DFT results

## Zr7N8 [No. 2]
r²SCAN+rVV10 results
ΔEf: -1.96 eV per atom